Crystal & Symmetry & Case & Theory & Energy difference ΔE with respect to the unstrained lattice [meV/atom] & Mean in-plane stress (negative in compression) [GPa] \\
\hline
Al4 Ni1 Pt3 & R3, No. 146 & +2.4% biaxial strain parallel to (0001) & PBEsol & 15.12 & 7.034 \\